C14H19NO in P2_1, monoclinic was studied in r2SCAN+rVV10 shifted to the HSE06 gap, where its long-wavelength refractive index equals 1.68, its clamped-ion dielectric permittivity ε(∞) equals 2.81, its refractive index at 589 nm equals 1.70, its Δn (long-wavelength limit) equals 0.115, its birefringence Δn at 589 nm equals 0.129 and its Vd equals 34.
Within r2SCAN+rVV10 shifted to the HSE06 gap, Cs2La2CeSe6 in C2/m is found to have a long-wavelength refractive index of 2.23, a clamped-ion dielectric permittivity ε(∞) of 4.97, a refractive index at 589 nm of 2.48, a Δn (long-wavelength limit) of 0.192, a birefringence Δn at 589 nm of 0.359 and a direct absorption edge (α = 1 μm⁻¹) of 2.33 eV.
Within r2SCAN+rVV10 shifted to the HSE06 gap, Ba4SnAs4 in P42/nmc is found to have a long-wavelength refractive index of 2.96, a clamped-ion dielectric permittivity ε(∞) of 8.76, a refractive index at 589 nm of 3.41, a Δn (long-wavelength limit) of 0.036, a birefringence Δn at 589 nm of 0.181 and a direct absorption edge (α = 1 μm⁻¹) of 1.26 eV.
EuBr3·6H2O in P2/c, monoclinic was studied in r2SCAN+rVV10 shifted to the HSE06 gap, where its long-wavelength refractive index equals 1.69, its clamped-ion dielectric permittivity ε(∞) equals 2.86, its refractive index at 589 nm equals 1.92, its Δn (long-wavelength limit) equals 0.068, its birefringence Δn at 589 nm equals 0.265 and its direct absorption edge (α = 1 μm⁻¹) equals 2.20 eV.
Al2Cl8Ti in C2/c, monoclinic was studied in r2SCAN+U+rVV10 shifted to the HSE06 gap, where its long-wavelength refractive index equals 1.71, its clamped-ion dielectric permittivity ε(∞) equals 2.92, its refractive index at 589 nm equals 1.73, its Δn (long-wavelength limit) equals 0.031, its birefringence Δn at 589 nm equals 0.034 and its Vd equals 43.
Within r2SCAN+U shifted to the HSE06 gap, SmBiNi2O6 in R3 is found to have a long-wavelength refractive index of 2.27, a clamped-ion dielectric permittivity ε(∞) of 5.14, a refractive index at 589 nm of 2.45, a Δn (long-wavelength limit) of 0.124, a birefringence Δn at 589 nm of 0.175 and a direct absorption edge (α = 1 μm⁻¹) of 2.37 eV.
Cl6LiNaNb in P-31c, trigonal was studied in r2SCAN+rVV10 shifted to the HSE06 gap, where its long-wavelength refractive index equals 1.90, its clamped-ion dielectric permittivity ε(∞) equals 3.63, its refractive index at 589 nm equals 1.75, its Δn (long-wavelength limit) equals 0.052, its birefringence Δn at 589 nm equals 0.221 and its direct absorption edge (α = 1 μm⁻¹) equals 1.64 eV.
Within r2SCAN shifted to the HSE06 gap, AcMnO6Tl2 in P1, triclinic is found to have a long-wavelength refractive index of 2.30, a clamped-ion dielectric permittivity ε(∞) of 5.29, a refractive index at 589 nm of 2.42, a Δn (long-wavelength limit) of 0.140, a birefringence Δn at 589 nm of 0.235 and a direct absorption edge (α = 1 μm⁻¹) of 1.68 eV.
Fe10O11F9 in P1 was studied in r2SCAN+U shifted to the HSE06 gap, where its long-wavelength refractive index equals 2.50, its clamped-ion dielectric permittivity ε(∞) equals 6.23, its refractive index at 589 nm equals 2.08, its Δn (long-wavelength limit) equals 0.858, its birefringence Δn at 589 nm equals 0.293 and its direct absorption edge (α = 1 μm⁻¹) equals 1.03 eV.
Within r2SCAN shifted to the HSE06 gap, IInO6Pb in P312, trigonal is found to have a long-wavelength refractive index of 2.02, a clamped-ion dielectric permittivity ε(∞) of 4.07, a refractive index at 589 nm of 2.09, a Δn (long-wavelength limit) of 0.006, a birefringence Δn at 589 nm of 0.003 and a Vd of 18.
SrAl2Te4 in P4/nbm was studied in r2SCAN+rVV10 shifted to the HSE06 gap, where its long-wavelength refractive index equals 2.61, its clamped-ion dielectric permittivity ε(∞) equals 6.82, its refractive index at 589 nm equals 2.84, its Δn (long-wavelength limit) equals 0.195, its birefringence Δn at 589 nm equals 0.257 and its direct absorption edge (α = 1 μm⁻¹) equals 3.05 eV.
HfO5SiSr in C2/c, monoclinic was studied in r2SCAN shifted to the HSE06 gap, where its long-wavelength refractive index equals 1.78, its clamped-ion dielectric permittivity ε(∞) equals 3.18, its refractive index at 589 nm equals 1.80, its Δn (long-wavelength limit) equals 0.061, its birefringence Δn at 589 nm equals 0.065 and its Vd equals 55.
Br4LiSb in P2/m, monoclinic was studied in r2SCAN+rVV10 shifted to the HSE06 gap, where its long-wavelength refractive index equals 2.29, its clamped-ion dielectric permittivity ε(∞) equals 5.26, its refractive index at 589 nm equals 2.47, its Δn (long-wavelength limit) equals 0.087, its birefringence Δn at 589 nm equals 0.095 and its direct absorption edge (α = 1 μm⁻¹) equals 2.78 eV.
Within r2SCAN shifted to the HSE06 gap+SOC, Ca3PbS4 in Pmmm, orthorhombic is found to have a long-wavelength refractive index of 2.53, a clamped-ion dielectric permittivity ε(∞) of 6.43, a refractive index at 589 nm of 2.98, a Δn (long-wavelength limit) of 0.294, a birefringence Δn at 589 nm of 0.962 and a direct absorption edge (α = 1 μm⁻¹) of 2.12 eV.
CrCu2S4 in P-42m, tetragonal was studied in r2SCAN+rVV10 shifted to the HSE06 gap, where its long-wavelength refractive index equals 2.95, its clamped-ion dielectric permittivity ε(∞) equals 8.68, its refractive index at 589 nm equals 3.87, its Δn (long-wavelength limit) equals 0.326, its birefringence Δn at 589 nm equals 1.137 and its direct absorption edge (α = 1 μm⁻¹) equals 1.71 eV.
Within r2SCAN shifted to the HSE06 gap, BaCm2F8 in C2/m, monoclinic is found to have a long-wavelength refractive index of 1.59, a clamped-ion dielectric permittivity ε(∞) of 2.52, a refractive index at 589 nm of 1.59, a Δn (long-wavelength limit) of 0.020, a birefringence Δn at 589 nm of 0.020 and a Vd of 96.